Simulation summary

## Ti2PtNiSi2 in R3m, -1.2% uniaxial strain along [11-20]
DFT-PBEsol results
median energy of the optical transitions: 2.665 eV
energy relative to the unstrained cell: 1.538 meV/atom
uniaxial stress, positive in tension: -2.541 GPa